Simulation summary

the reaction CH2NH* → CH2* + NH* on Si/Ti-terminated Ti5Si3(0001) / rev-vdW-DF2 (remark: the program warned about an electronic state) / C-N distance in the transition state (breaking bond) 2.00 Å / magnitude of the transition state's imaginary frequency (rigid slab) 524 cm-1 / net Bader charge on the adsorbate in the transition state -1.55 e / zero-point correction to the forward barrier -0.10 eV